Calculated properties

Q: What does HSE06 (partly with r2SCAN force constants) + T-matrix and Boltzmann transport give for As on Al's site in wurtzite AlN [P63mc] (charge -1, 1 unpaired electron, no free-carrier scattering, 1e20 defects/cm³) (remark: the same calculation in r2SCAN missed its lab check on dopants that give free carriers; the defect's scattering is probably a little low; leaves out scattering by the defect's spin or reorientation; from a small supercell, whose images affect the defect strongly)?
A: The mean phonon-defect scattering rate (2 THz) is 3.8 ns⁻¹, the mean phonon-defect scattering rate (3 THz) is 250 ns⁻¹, the mean phonon-defect scattering rate (4 THz) is 200 ns⁻¹, the mean phonon-defect scattering rate (6 THz) is 150 ns⁻¹, the mean phonon-defect scattering rate (8 THz) is 140 ns⁻¹ and the mean phonon-defect scattering rate (12 THz) is 150 ns⁻¹.

Task: estimate the PBEsol (partly with r2SCAN force constants) + T-matrix and Boltzmann transport result for Cu on Hf's site in monoclinic HfO2 [P21/c] (charge -2, 1 unpaired electron, Cu relaxed off the site, no free-carrier scattering, 1e20 defects/cm³) (remark: the same calculation in r2SCAN missed its lab check on dopants that give free carriers; the defect's scattering is probably a little low; leaves out scattering by the defect's spin or reorientation; the host's anharmonic force constants fit less well than usual).
Answer: mean phonon-defect scattering rate (1.5 THz) 11 ns⁻¹, mean phonon-defect scattering rate (2 THz) 36 ns⁻¹, mean phonon-defect scattering rate (3 THz) 78 ns⁻¹, mean phonon-defect scattering rate (4 THz) 84 ns⁻¹, mean phonon-defect scattering rate (6 THz) 92 ns⁻¹ and mean phonon-defect scattering rate (8 THz) 110 ns⁻¹

Q: What does HSE06 (partly with r2SCAN force constants) + T-matrix and Boltzmann transport give for Zn on Ga's site in α-Ga2O3 [R-3c] (charge +1, 2 unpaired electrons, no free-carrier scattering, 1e20 defects/cm³) (remark: the same calculation in r2SCAN missed its lab check on dopants that give free carriers; the defect's scattering is probably a little low; leaves out scattering by the defect's spin or reorientation; the change in the bonds probably reaches beyond the atoms calculated)?
A: The mean phonon-defect scattering rate (1.5 THz) is 3.1 ns⁻¹, the mean phonon-defect scattering rate (2 THz) is 11 ns⁻¹, the mean phonon-defect scattering rate (3 THz) is 94 ns⁻¹, the mean phonon-defect scattering rate (4 THz) is 82 ns⁻¹, the mean phonon-defect scattering rate (6 THz) is 84 ns⁻¹ and the mean phonon-defect scattering rate (8 THz) is 120 ns⁻¹.

Q: What does r2SCAN + T-matrix and Boltzmann transport give for interstitial Na in bixbyite In2O3 [Ia-3] (charge +1, no free-carrier scattering, 1e20 defects/cm³) (remark: this method missed its lab check on dopants that give free carriers; the defect's scattering is probably a little low)?
A: The mean phonon-defect scattering rate (0.5 THz) is 0.014 ns⁻¹, the mean phonon-defect scattering rate (1 THz) is 0.25 ns⁻¹, the mean phonon-defect scattering rate (1.5 THz) is 1.5 ns⁻¹, the mean phonon-defect scattering rate (2 THz) is 5.9 ns⁻¹, the mean phonon-defect scattering rate (3 THz) is 50 ns⁻¹ and the mean phonon-defect scattering rate (4 THz) is 66 ns⁻¹.

Q: What does r2SCAN + T-matrix and Boltzmann transport give for C substituting for In in w-indium nitride (charge +1, C relaxed off the site, no free-carrier scattering, 1e20 defects/cm³) (remark: this method missed its lab check on dopants that give free carriers; the defect's scattering is probably a little low)?
A: The mean phonon-defect scattering rate (0.5 THz) is 0.21 ns⁻¹, the mean phonon-defect scattering rate (1 THz) is 6.5 ns⁻¹, the mean phonon-defect scattering rate (1.5 THz) is 110 ns⁻¹, the mean phonon-defect scattering rate (2 THz) is 61 ns⁻¹, the mean phonon-defect scattering rate (3 THz) is 96 ns⁻¹ and the mean phonon-defect scattering rate (4 THz) is 110 ns⁻¹.

Task: estimate the HSE06 (partly with r2SCAN force constants) + T-matrix and Boltzmann transport result for Sb on Zn's site in ZnTe [F-43m] (charge +1, no free-carrier scattering, 1e20 defects/cm³) (remark: the same calculation in r2SCAN missed its lab check on dopants that give free carriers; the defect's scattering is probably a little low; from a small supercell, whose images affect the defect strongly).
Answer: mean phonon-defect scattering rate (0.5 THz) 1.9 ns⁻¹, mean phonon-defect scattering rate (1 THz) 210 ns⁻¹, mean phonon-defect scattering rate (1.5 THz) 65 ns⁻¹ and mean phonon-defect scattering rate (2 THz) 39 ns⁻¹

Task: estimate the HSE06 (partly with r2SCAN force constants) + T-matrix and Boltzmann transport result for Ce substituting for Zn in indium gallium zinc oxide [R3m] (ordered model, charge +2, no free-carrier scattering, 1e20 defects/cm³) (remark: the same calculation in r2SCAN missed its lab check on dopants that give free carriers; the defect's scattering is probably a little low; the real, disordered material conducts heat much less well).
Answer: mean phonon-defect scattering rate (0.5 THz) 0.18 ns⁻¹, mean phonon-defect scattering rate (1 THz) 3.8 ns⁻¹, mean phonon-defect scattering rate (1.5 THz) 62 ns⁻¹, mean phonon-defect scattering rate (2 THz) 210 ns⁻¹, mean phonon-defect scattering rate (3 THz) 82 ns⁻¹ and mean phonon-defect scattering rate (4 THz) 69 ns⁻¹

Task: estimate the r2SCAN + T-matrix and Boltzmann transport result for Cu substituting for Zn in wurtzite zinc oxide (charge +1, 2 unpaired electrons, no free-carrier scattering, 1e20 defects/cm³) (remark: this method missed its lab check on dopants that give free carriers; the defect's scattering is probably a little low; leaves out scattering by the defect's spin or reorientation; the change in the bonds probably reaches beyond the atoms calculated; the longest shear waves are probably too slow; sensitive to a small gap between the defect's levels).
Answer: mean phonon-defect scattering rate (0.5 THz) 0.047 ns⁻¹ and mean phonon-defect scattering rate (1 THz) 0.60 ns⁻¹